First-principles data

DFT-PBEsol gives scheelite SrWO4 (space group I41/a) a cell volume per atom of 14.5 Å³/atom.

rMS-RPBEl gives a (100)-oriented Al$_2$In$_3$Sb$_5$ surface (space group I$\bar{4}$m2) (9.0 Å slab) a calculated band gap E$_g$ of 0.82 eV.

MS0 predicts that Fe$_4$As$_4$SbP$_3$ (space group Cm) has a cell volume per atom of 14.5 Å³/atom.

HISS gives HgBeGeSe$_4$ (space group I$\bar{4}$) a calculated largest gap near E$_F$ of 2.082 eV and a calculated energy gap between occupied and unoccupied states of 2.082 eV.